r2SCAN+U shifted to the HSE06 gap predicts that CaMn2(P2O7)2 [P1] has a static index of refraction (electronic only) of 1.70, an optical dielectric constant of 2.89, a refractive index at 589 nm of 1.74, a birefringence in the long-wavelength limit of 0.154, a birefringence (λ = 589 nm) of 0.189 and a reciprocal dispersive power of 19. r2SCAN gives MgRhCuAu [Pmmm] a real relative permittivity (n² − k²) at 633 nm of -5.3 and an imaginary part of the dielectric function at 633 nm of 17. r2SCAN predicts that ZrV2B6 [P6/mmm] has a V quadrupolar coupling constant CQ (absolute value) of 1.97 MHz, a highest nuclear quadrupole resonance frequency of vanadium of 0.419 MHz, an EFG tensor eigenvalue Vzz for B of -0.51 ×10²¹ V/m², a B quadrupolar asymmetry parameter ηQ of 0.38, a B quadrupolar coupling constant CQ (absolute value) of 0.505 MHz and a highest nuclear quadrupole resonance frequency of boron of 0.259 MHz. r2SCAN+U shifted to the HSE06 gap gives FeGeSbO6 [P42nm] a static index of refraction (electronic only) of 2.05, an optical dielectric constant of 4.18, a refractive index at 589 nm of 2.10, a birefringence in the long-wavelength limit of 0.102, a birefringence (λ = 589 nm) of 0.106 and a reciprocal dispersive power of 24. r2SCAN predicts that YPd6Au5 [Cmmm] has a calculated band-gap energy of 0.0 eV. r2SCAN+rVV10 shifted to the HSE06 gap predicts that CdSb2 [Pna21] has a calculated absorption edge offset above Eg of 0.11 eV, a direct-transition absorption onset at α = 10 × 10⁴ cm⁻¹ of 1.81 eV, a direct absorption coefficient at 589 nm of 28 per μm and a limiting efficiency of a 0.5-micrometre-thick solar cell based on the direct absorption spectrum of 29.6 %. r2SCAN+rVV10 predicts that C11H6N2O [P21/c] has an electron effective mass for density of states calculations of 8.6 m_e, an effective density of states in the conduction band at room temperature of 6.3e+20 cm^-3, a CB1–CB2 separation of 0.00 eV, a mh of 8.7 m_e, an effective hole mass for density of states calculations of 8.6 m_e and a Nv at room temperature of 6.4e+20 cm^-3. r2SCAN predicts that Zr3ZnAl3 [C2/m] has an Im ε_inter at ħω = 3 eV of 15 and an Im ε_inter at ħω = 5 eV of 11.